DFT results

r2SCAN ΔSCF on r2SCAN+rVV10 geometries run on hydroxylated hexagonal La₂O₃(0001) with a surface OH concentration of 10.0 × 10¹⁴ cm⁻², surface O atom (bonded to H and 2 La, and to Ta of the adsorbate; donating an H bond to O; level with the adsorbate-free surface's top heavy atom) beside the adsorbed product of the step O-H* + Ta(NtBu)(NEt2)3 → O-Ta(NtBu)(NEt2)2* + HNEt2, surface coverage 0.83 nm⁻² (remark: its lab check passed, but had no case like this; one of several forms of this termination; the surface is metastable, as it has a lower form; the substrate's O line converged slowly; the product may have lower forms) finished: initial-state contribution to the O 1s core-level shift relative to the substrate peak = 1.34 eV
r2SCAN ΔSCF on r2SCAN+rVV10 geometries run on monoclinic HfO₂ (-111) surface after fluorination (18.3 × 10¹⁴ F atoms/cm²), O atom (bonded to O and 3 Hf of the surface) of adsorbed atomic O, surface coverage 0.76 nm⁻² (remark: not checked against measurements; the surface is metastable, as it has a lower form; a bond of the surface opens) finished: ΔBE_initial(O 1s) vs. O bonded to 2 H in H₂O(g) = 4.70 eV